First-principles data

third transition state in the aqueous cleavage of the Si-Si bond of SiF3-Si(SiH3)3 (a cluster model of silicon) by water, 3 further explicit waters, in pure water, associative path; at this point: 3 H transfers | ωB97M-V/SMD//B3LYP-D4 | intrinsic atomic orbital partial charge on the central silicon atom: 2.10 e | partial charge on the leaving silicon from intrinsic atomic orbital analysis: -0.44 e
amorphous multicomponent oxide with In, Ga and Zn cations in a mole ratio of 1:4:1, O atom (bonded to 1 In and 2 Ga at 1.89 to 2.22 Å), defect-free, quenched sample 2 | LAK on r2SCAN geometries (remark: such values missed their lab check; a learned potential made the glass) | C_Q(¹⁷O): 4.65 MHz
short-circuited HfN(111)/GaN(0001)/HfN(111) capacitor with a wurtzite film and Hf-terminated electrodes, 8 cation planes thick, rock-salt HfN strained to fit the film, single domain | r2SCAN+rVV10 (remark: not checked against measurements) | mean out-of-plane polar cation–anion displacement δ_z in the bulk crystal: 0.64 Å
bare monoclinic HfO2(-111), N atom (in C4H12NSi; bonded to 2 C and Si, and to Hf of the surface) of reacted SiMe2(NMe2)2 (split into C4H12NSi (on Hf and O) and C2H6N (on Hf)), coverage 0.76 per nm² | HSE06 ΔSCF on r2SCAN+rVV10 geometries (remark: not checked against measurements; other products may be lower) | N 1s XPS chemical shift vs. N bonded to 2 C and one Si in gas-phase BDMADMS: 1.01 eV
an isolated pair of neutral As and Hf atoms, lowest electronic state found, relative to the separate atoms | scalar-relativistic CCSD(T) (remark: not checked against measurements) | pair interaction energy at an interatomic distance of 0.6 Å: 1492.2 eV | pair interaction energy at an interatomic distance of 0.7 Å: 817.8 eV | pair interaction energy at an interatomic distance of 0.8 Å: 476.7 eV | pair interaction energy at an interatomic distance of 0.9 Å: 292.0 eV
dissociative electron ionisation of an isolated TaO2F molecule into TaO2⁺, atomic fluorine and 2 outgoing electrons | r2SCAN-D4//ωB97X-D3(BJ) (remark: not checked against measurements) | thermodynamic threshold energy at 0 K: 14.71 eV
gaseous SiMe2Et, name: ethyldimethylsilicon | ωB97X-D3(BJ) | zero-point vibrational energy: 3.796 eV
β-Si3N4(0001) with 6.0 NH2/nm² and 6.0 NH/nm², band of the N-H stretch of hydrogen-bonded NH bonded to two Si (the lower in wavenumber of 2 such; one mode per cell) at the reacting site after the step N-H* + SiMe3Cl → N-SiMe2Cl* + CH4, 1.5 nm² cell | rev-vdW-DF2 (remark: the product may have lower forms) | average length of the stretching bonds: 1.043 Å
orthorhombic platinum monosilicide in Pnma, unsupported (001) film with a thickness of 0.6 nm, made, 8 atomic layers, both faces Si-terminated and cut 0.66 Å above the next Pt layer | RPBE on rescaled r2SCAN geometries (remark: this method missed its lab check on elements' work functions) | electron work function: 4.63 eV
one Sc atom on a perfect hexagonal SiO2 bilayer sheet without a substrate | RPBE on r2SCAN+rVV10 geometries (remark: the same calculation in r2SCAN+rVV10 missed its lab check) | E_sheet + E_free atom − E_sheet+atom at the most stable site: -0.44 eV | transition-state energy for penetration relative to the free atom: 1.61 eV
monoclinic AlCu in C2/m, off-center Cl_Cu, the 4i Cu site whose nearest neighbor is Al at 2.38 Å, cell with β = 125° | r²SCAN (remark: not checked against measurements; a host atom left its site as it relaxed) | formation energy relative to the most stable Cl site in the extreme Cu-rich limit, where a native defect has zero formation energy: 0.29 eV | formation energy relative to the most stable Cl site in the extreme Al-rich limit, where a native defect has zero formation energy: 0.00 eV | formation energy relative to the most stable Cl site, at the midpoint of the chemical potential range: 0.00 eV
Pt(CO)(PH3)⁻ + CO⁺ ion-pair channel of gas-phase Pt(CO)2(PH3) under electron impact | PBE0-D3(BJ)//ωB97X-D3(BJ) (remark: not checked against measurements) | thermodynamic threshold energy at 0 K: 14.91 eV
*Al(C2H5)F2 → *Al(C2H5)F + *F on the Al/Rh-terminated RhAl(110) facet | optB88-vdW//rev-vdW-DF2 (remark: this method puts whole depositions too far uphill) | surface reaction energy ΔE, each adsorbate in its own cell: 0.61 eV
amorphous InGaZnO4 (a-InGaZnO4), O atom (bonded to 2 In and 1 Ga; 3.06 Å from the defect) at an O vacancy holding two H (charge +2; as one H on metal and a hydroxyl; the missing O was bonded to 2 In, 1 Ga and 1 Zn; nearest metals In at 2.0 Å, Zn at 2.1 Å, Ga at 2.3 Å, In at 2.8 Å and Zn at 3.2 Å) | HSE06 on r2SCAN geometries (remark: such values missed their lab check; a learned potential made the glass) | C_Q(¹⁷O): 4.21 MHz
(101)-oriented alpha-cristobalite SiO2 with 4.9 Q3 Si-OH surface sites per nm², band of the skeletal bend at CH bonded to two C and Hf (the lower in wavenumber of 2 such; 2 modes per cell) at the reacting site after the step O-H* + HfCp(NMe2)3 → O-Hf(C5H5)(NMe2)2* + HNMe2, 1.6 nm² cell | r2SCAN+rVV10 (remark: such values missed their lab check in r2SCAN+rVV10; the product may have lower forms) | harmonic vibrational frequency (intensity-weighted average): 630 cm^-1 | harmonic wavenumber after deuteration (H → D): 551 cm^-1
single molybdenum adatom on Cu(100) whose surface layer is a quarter Zr | GGA-PBEsol (remark: not checked against measurements; the adatom is metastable, as it's lower once it enters or rearranges the surface; functionals disagree on its spin; the added element's arrangement is assumed) | hopping barrier along the easiest diffusion direction: 0.294 eV | E_exch, barrier for swapping with a top-layer atom: 0.003 eV
amorphous multicomponent oxide with In, Ga and Zn cations in a mole ratio of 4:2:3, Zn atom (bonded to 5 O; 3.16 Å from the defect) at an O vacancy (charge +2; the missing O was bonded to 2 In, 1 Ga and 1 Zn; nearest metals Ga at 2.0 Å, In at 2.1 Å, In at 2.5 Å, Zn at 2.6 Å and Zn at 3.2 Å) | LAK on r2SCAN geometries (remark: such values missed their lab check; a learned potential made the glass) | QCC C_Q for Zn-67: -14.6 MHz
clean (110) surface of NiAl, O atom (bonded to C, and to Al of the surface; one of 2 alike) of intact adsorbed CO2, coverage 1.08 per nm² | PBEsol ΔSCF on r2SCAN+rVV10 geometries (remark: not checked against measurements; at best metastable, as a reacted form is lower) | O 1s core-electron binding energy shift (ΔCEBE) relative to O bound to C in an isolated CO2 molecule once the adsorbate-free substrate's work function is added: -5.39 eV
Ta(NtBu)(NEt2)3 adsorbed on bare bixbyite Y2O3(111), coverage 0.52 per nm², intact | rev-vdW-DF2//r2SCAN+rVV10 (remark: not checked against measurements) | adsorption energy, defined as E(adsorbate/surface) − E(surface) − E(free adsorbate): -2.33 eV
homogeneous gas-phase silylation step IrCl(CO)3 + Si2H6 → Ir(SiH3)(CO)3 + SiH3Cl | ωB97X-D3(BJ) | Ir–Cl bond distance (reacting bond, first reactant): 2.33 Å | Ir–Cl Mayer bond order in the first reactant (reacting bond): 0.75 | Ir partial charge in the first reactant (Hirshfeld scheme): 0.00 e | d(Si–Si) of the reacting bond in the second reactant: 2.33 Å | MBO of the reacting Si–Si bond in reactant 2: 0.95 | second reactant's Hirshfeld charge on the reaction-site silicon atom: 0.2 e
the gas-phase protolysis Rh(CH2CHCH2)3 + (CH3)3CNH2 → Rh((CH3)3CNH)(CH2CHCH2)2 + CH3CHCH2 | transition-state theory with Eckart tunneling on ωB97M-V//ωB97X-D3(BJ) (remark: this method missed its lab check on rates) | log10 of the high-pressure-limit rate constant (cm³ molecule⁻¹ s⁻¹) at 100 °C: -29.0 | log10 of the high-pressure-limit rate constant (cm³ molecule⁻¹ s⁻¹) at 200 °C: -26.4 | log10 of the high-pressure-limit rate constant (cm³ molecule⁻¹ s⁻¹) at 300 °C: -24.6 | log10 of the high-pressure-limit rate constant (cm³ molecule⁻¹ s⁻¹) at 400 °C: -23.4
cubic iridium in Fm-3m, Ti_Ir-C_i pair, 108-site supercell | PBEsol on rescaled r2SCAN geometries (remark: not checked against measurements; the interaction reaches far, so further shells and periodic images may matter; only an order of magnitude, with no vibrational entropy) | log₁₀ K_pair at 100 °C (dilute-limit equilibrium ratio of pair concentration to the product of isolated-solute concentrations, all per host atom): 5.0 | log₁₀ K_pair at 400 °C (dilute-limit equilibrium ratio of pair concentration to the product of isolated-solute concentrations, all per host atom): 3.2
amorphous La2Si2O7, reaction Si-O + H2O → Si-OH + H-O of one molecule with one Si-O bond, at one 1.59 Å bond picked for a low transition state, with the attacked Si bonded to 4 O, and the leaving O to 1 Si and 2 La at angles of 105° and 141° to the bond | transition-state theory on r2SCAN+rVV10 (remark: not checked against measurements; a learned potential made the glass; other bonds change too; the search is unsure in glasses with a metal; includes the molecule's move from another atom, where it may react more easily; rough, as the saddle's unstable mode wasn't resolved; the attacked bond doesn't fully break; a higher saddle may lie on the way; no tunnelling or back reaction) | log10 of the rate constant in s⁻¹ from the pre-reaction complex at 400 °C: 7.3 | log10 of the rate constant in s⁻¹ from the pre-reaction complex at 900 °C: 9.8
Sc-doped wurtzite AlN with Sc on 8.33% of cation sites, (0001) film at -3% biaxial strain, one quasi-random Al44Sc4N48 cell | HSE06 on r2SCAN+rVV10 geometries (remark: this method missed its lab check) | computed bandgap energy (counting any defect levels): 5.80 eV